Compound & Symmetry & System & Method & Remark & Result \\
\hline
Ruddlesden–Popper Mn$_2$Ca$_3$O$_7$(100) surface & Cmc2$_1$ & terminated by O over Ca, from the bulk band edges & HSE & - & electron affinity 2.40 eV \\
Bi$_4$KF$_{13}$ & I$\bar{4}$ & V$_{\mathrm{F}}$ center, Wyckoff 2c, x = 0, y = 0.5, z = 0.25, in the chemical potential limit that most favors the defect & r²SCAN with HSE06 band edges & further charges may be stable & formation energy with Fermi level at valence band top (charge +1) -3.49 eV \\
Rh$_2$Mg$_3$Sc$_3$(10$\bar{1}$0) surface & P$\bar{6}$2m & terminated by a half-occupied layer of ScMg over Mg & r²SCAN & - & outer atoms move out from slab middle (Mg) -0.44 Å; outer atoms move out from slab middle (Sc) -0.50 Å \\
AlScN$_2$ & Pmc2$_1$ & Mg$_{\mathrm{Sc}}$ center & r²SCAN with HSE06 band edges & further charges may be stable & unpaired electrons (charge 0) 1; unpaired electrons (charge -1) 0.00 \\
Zn$_7$Ta$_6$(10$\bar{1}$1) surface & R$\bar{3}$m & terminated by a half-occupied layer of Zn over 2 Zn & r²SCAN & - & work function 4.45 eV \\
NaEu(C$_2$O$_4$)(SO$_3$)·3H$_2$O(110) surface & P$\bar{1}$ & terminated by O (out of OH$_2$) over H, OS, O, 2 H (out of OH$_2$) and H, from the bulk band edges & r²SCAN+rVV10 & - & ionization energy 6.09 eV \\
L12 Al$_3$Zr(110) surface & Pm$\bar{3}$m & terminated by a half-occupied layer of ZrAl over 2 Al & r²SCAN & - & tensile surface stress averaged over directions 2.1 N/m \\
AgCu2TaSe4 & P-42m & Sm on Ag's site & DD-RSH-CAM & 4f levels left out & transition level above valence band (+2/+1) 1.03 eV; transition level below conduction band (+2/+1) 1.78 eV; transition level above valence band (+1/0) 1.91 eV; transition level below conduction band (+1/0) 0.91 eV; transition level above valence band (0/-1) 2.46 eV; transition level below conduction band (0/-1) 0.35 eV \\
Ga$_4$LaNaS$_8$ & Fddd & H$_{\mathrm{i}}$ center, optimal growth conditions for forming the defect & r²SCAN with HSE06 band edges & - & formation energy with Fermi level at valence band top (charge +1) -0.32 eV; formation energy with Fermi level at valence band top (charge -1) 3.91 eV \\
TiP2S6 & Fdd2 & (110) surface, ending in P over half a plane of S, 3 S and P, from the bulk band edges & HSE & - & electron affinity 4.25 eV \\
Sb$_2$Te$_2$S & R$\bar{3}$m & F$_{\mathrm{S}}$ center & DD-RSH-CAM & - & transition level above valence band (+1/0) 0.31 eV; transition level below conduction band (+1/0) 0.00 eV \\
WLu$_2$O$_6$ & P2$_1$2$_1$2$_1$ & Nb$_{\mathrm{W}}$ center & DD-RSH-CAM & - & transition level above valence band (0/-1) 2.11 eV; transition level below conduction band (0/-1) 4.04 eV \\
AlLi$_3$F$_6$ & Pna2$_1$ & O$_{\mathrm{F}}$ center, 4a (0.01, 0.41, 0.66) & HSE & - & transition level above valence band (+1/0) 1.97 eV; transition level below conduction band (+1/0) 8.73 eV; transition level above valence band (0/-1) 4.46 eV; transition level below conduction band (0/-1) 6.24 eV \\
Sn$_3$Ba$_4$O$_{10}$(105) surface & I4/mmm & terminated by a half-occupied layer of Ba$_2$O over O, from the bulk band edges & r²SCAN & - & electron affinity 2.57 eV \\
SbN$_2$F$_5$(011) surface & Immm & terminated by N over N, from the bulk band edges & r²SCAN+rVV10 & - & ionization energy 10.81 eV \\
Li$_3$NaSiO$_4$ & I4$_1$/a & F$_{\mathrm{O}}$ center, 16f site, fractional coordinates 0.05, 0.42, 0.7 & r²SCAN with HSE06 band edges & - & emission width at 300 K (hole capture at charge -1) 0.89 eV \\